Crystal & Symmetry & Case & Method & Result \\
\hline
Pt2AuSn6 & P-31m & - & DFT-PBEsol & mean density of states in a window of roughly ±0.2 eV centred on E$_F$ 0.396 states/eV per atom \\
Fe$_3$Sn(1 1 1) & No. 221 & film 4.3 angstroms in thickness & PBEsol+SOC & mean density of states in a window of roughly ±0.2 eV centred on E$_F$ 1.109 states/eV per atom; largest single-site spin moment (m$_{max}$) 2.437 μ_B; maximum absolute local orbital moment 0.082 μ_B \\
AgGaSc & - & thin (100)-oriented layer, film thickness ca. 9 Å, Miller–Bravais indices {11-20} in the hexagonal parent, Mg substitution at the outermost Ag positions & HSE03 & mean density of states in a window of roughly ±0.2 eV centred on E$_F$ 0.645 states/eV per atom \\
GeTi & No. 63 & - & hybrid DFT (HSE06) & mean density of states in a window of roughly ±0.2 eV centred on E$_F$ 0.363 states/eV per atom; ⟨v$_F$⟩ 3.418 10⁵ m/s \\
LaSr$_2$Te$_3$ & No. 164 & - & DFT (r2SCAN) & mean density of states in a window of roughly ±0.2 eV centred on E$_F$ 0.355 states/eV per atom \\
B$_4$NiZr(1 1 0) & No. 65 & film 11.2 angstroms in thickness & AM05 & mean density of states in a window of roughly ±0.2 eV centred on E$_F$ 0.329 states/eV per atom \\
Fe5Rh & - & (100) film, about 13 Å thick, with Ni for the outermost Fe & hybrid DFT (HSE06) & mean density of states in a window of roughly ±0.2 eV centred on E$_F$ 0.284 states/eV per atom; spin polarization near E$_F$ -26.64 %; largest single-site spin moment (m$_{max}$) 3.150 μ_B \\
NiO$_3$Tl(0 0 1) & No. 62 & film 10.4 angstroms in thickness & DFT-PBEsol & mean density of states in a window of roughly ±0.2 eV centred on E$_F$ 0.322 states/eV per atom; spin polarization near E$_F$ -17.38 %; largest single-site spin moment (m$_{max}$) 0.526 μ_B \\
Ti2WAl & Fm-3m & (110) surface, 4.5 Å film & AM05 & mean density of states in a window of roughly ±0.2 eV centred on E$_F$ 1.619 states/eV per atom \\
Ir4Ni & R-3m & - & SCAN+rVV10 & mean density of states in a window of roughly ±0.2 eV centred on E$_F$ 1.047 states/eV per atom \\
CoIr(10$\bar{1}$1) & No. 164 & film 4.4 angstroms in thickness & hybrid DFT (HSE06) & mean density of states in a window of roughly ±0.2 eV centred on E$_F$ 0.467 states/eV per atom; spin polarization near E$_F$ 7.42 %; largest single-site spin moment (m$_{max}$) 2.236 μ_B \\
As$_2$CuY$_2$ & - & thin (11$\bar{2}$0)-oriented layer, thickness: approx. 8 Å, indexing: ordered cell, substitution: Ag for outermost Cu & DFT (LDA) & mean density of states in a window of roughly ±0.2 eV centred on E$_F$ 0.482 states/eV per atom \\
BaCu$_2$Si(10$\bar{1}$0) & No. 194 & film 10.7 angstroms in thickness & hybrid DFT (HSE06) & mean density of states in a window of roughly ±0.2 eV centred on E$_F$ 0.239 states/eV per atom \\
C$_3$SiTa$_2$W$_2$(0 1 0) & No. 12 & film 6.1 angstroms in thickness & HSE12s & mean density of states in a window of roughly ±0.2 eV centred on E$_F$ 0.333 states/eV per atom \\
NbPtSi(1 1 0) & No. 62 & film 8.2 angstroms in thickness & EV93 & mean density of states in a window of roughly ±0.2 eV centred on E$_F$ 0.690 states/eV per atom \\
MoRu$_6$W(10$\bar{1}$1) & No. 164 & film 8.3 angstroms in thickness & DFT (LDA) & mean density of states in a window of roughly ±0.2 eV centred on E$_F$ 1.107 states/eV per atom \\